Task: estimate the DFT-r2SCAN result for the (101) surface of InRh2Ta2 (I4/mmm) (9.3 Å slab).
Answer: density of states within about 0.2 eV of the Fermi level 0.803 states/eV per atom

Q: What does DFT-PBEsol give for the (001) surface of Rh8Ni (I4/mmm) (5.6 Å film)?
A: The density of states within about 0.2 eV of the Fermi level is 1.756 states/eV per atom.

Task: estimate the DFT-PBEsol result for the (110) surface of Au2LaNi (Cmcm) (11.5 Å slab).
Answer: density of states within about 0.2 eV of the Fermi level 0.573 states/eV per atom

Task: estimate the r2SCAN+rVV10+SOC result for the (001) surface of VW2 (I4/mmm) (4.6 Å slab).
Answer: density of states within about 0.2 eV of the Fermi level 1.311 states/eV per atom

Task: estimate the DFT (LDA) result for the (11-20) surface of ordered Zr0.5Ti0.5C (R-3m) (8.0 Å slab).
Answer: density of states within about 0.2 eV of the Fermi level 0.438 states/eV per atom

Q: What does DFT-PBEsol give for the (001) surface of CoPd2 (I4/mmm) (16.6 Å slab)?
A: The density of states within about 0.2 eV of the Fermi level is 1.027 states/eV per atom, the spin polarisation near the Fermi level is -66.34 % and the largest spin moment on one atom is 2.063 μB.

Task: estimate the DFT-HSE06 result for a (100) film of Ta2WB2 (about 12 Å thick (on the ordered crystal's own axes), with Nb for the outermost Ta).
Answer: density of states within about 0.2 eV of the Fermi level 0.345 states/eV per atom

Task: estimate the DFT-PBEsol result for Ca3In4Mg (P4/mmm).
Answer: density of states within about 0.2 eV of the Fermi level 0.371 states/eV per atom

Task: estimate the DFT-r2SCAN result for the (110) surface of Cr8W (I4/mmm) (6.1 Å slab).
Answer: density of states within about 0.2 eV of the Fermi level 1.065 states/eV per atom

Q: What does DFT (LDA) give for the (0001) surface of rhombohedral nickel subsulfide (9.3 Å slab)?
A: The density of states within about 0.2 eV of the Fermi level is 0.894 states/eV per atom.

Q: What does DFT (LDA) give for a two-dimensional structure of ReS4Se2W2 (Cm) (2-layer-thick film)?
A: The density of states within about 0.2 eV of the Fermi level is 0.556 states/eV per atom.

Q: What does DFT (LDA) give for the (100) surface of AsSU (P4/nmm) (3.8 Å slab)?
A: The density of states within about 0.2 eV of the Fermi level is 2.209 states/eV per atom, the spin polarisation near the Fermi level is 95.95 % and the largest spin moment on one atom is 1.029 μB.

Task: estimate the r2SCAN+D3(BJ)-ATM result for the (101) surface of AuIn4Pd (P4/mmm) (7.4 Å slab).
Answer: density of states within about 0.2 eV of the Fermi level 0.376 states/eV per atom

Task: estimate the vdW-DF-cx result for IrSn4 (Ccce) (remark: doubtful).
Answer: density of states within about 0.2 eV of the Fermi level 0.387 states/eV per atom

Q: What does SOGGA give for the (110) surface of COTi4 (I41md) (9.9 Å slab)?
A: The density of states within about 0.2 eV of the Fermi level is 1.091 states/eV per atom.

Q: What does DFT-HSE06 give for Pd2Sn3 (P63/mmc)?
A: The density of states within about 0.2 eV of the Fermi level is 0.270 states/eV per atom.